DFT results

hexagonal lanthanum bromide(0001), 15.6 Å film
functional: sX-LDA
computed minimum direct band gap: 4.265 eV
observed: bulk LaBr3 (P63/m): band gap 5.3 eV

In2Al2NP3 (space group P3m1), (11-20) surface, 7.7 Å film
functional: HSE12s
computed minimum direct band gap: 1.910 eV

In3P2As(010) (space group No. 9), 6.3 Å film
functional: HSE06 hybrid DFT
computed minimum direct band gap: 1.606 eV

Mg2Cd3S2Se3 (space group Cm)
functional: HSE06 hybrid DFT
computed minimum direct band gap: 2.152 eV

Mg2Cd3Se2Te3(010) (space group No. 8), 8.9 Å film
functional: HSE06 hybrid DFT
computed minimum direct band gap: 2.648 eV

ScIn3GaN5 (space group No. 44)
functional: HSE06 hybrid DFT
computed minimum direct band gap: 1.412 eV
harmonic average of the effective mass of holes over crystal directions: 0.684 mₑ

ZrPt2S6 (space group No. 12)
functional: DFT-LDA
computed minimum direct band gap: 0.978 eV

TiSn2Pt2Se10 (space group C2/m), sheet, 1 layer
functional: HSE06+D3(BJ)
computed minimum direct band gap: 1.198 eV